r2SCAN gives the (01-11) ordered Zr0.5Ti1.5CrMn3 surface (P3m1) an E_surf of 2.14 J m-2.
r2SCAN+U predicts that Sr2FeO3F (P4/nmm) has a formation energy per atom of -2.91 eV per atom.
G0W0 from r2SCAN predicts that Mg2SiB48C2 (C222) (start: r²SCAN) has a lowest direct r2SCAN+G0W0 bandgap of 2.53 eV and a G₀W₀/r²SCAN gap difference E_g(direct) − E_g(fundamental) of 0.17 eV.
GW (G0W0 from r2SCAN) predicts that Cd1 Lu2 N8 O24 (I-4) (start: r²SCAN) has a calculated band gap of 7.78 eV.